At the RPBE on rescaled r²SCAN geometries level, P trapped at a vacancy of Si in MoSi2 (I4/mmm) (remark: not checked against measurements) shows a log₁₀(N_vac/N_host) for a trapped P fraction of 0.5 at T = 100 °C of -97.3, a log₁₀(N_vac/N_host) for a trapped P fraction of 0.5 at T = 400 °C of -53.9 and a log₁₀(N_vac/N_host) for a trapped P fraction of 0.5 at T = 800 °C of -33.7.
At the r2SCAN level, P trapped at a vacancy of Si in NiSi (Pnma) (remark: not checked against measurements; the lowest interstitial has a host atom off its site, which may take a high barrier to reach; in the undisturbed crystal it would dissolve less, bind to vacancies much more strongly and perhaps move faster) shows a log₁₀(N_vac/N_host) for a trapped P fraction of 0.5 at T = 100 °C of -57.9, a log₁₀(N_vac/N_host) for a trapped P fraction of 0.5 at T = 400 °C of -32.0 and a log₁₀(N_vac/N_host) for a trapped P fraction of 0.5 at T = 800 °C of -20.1.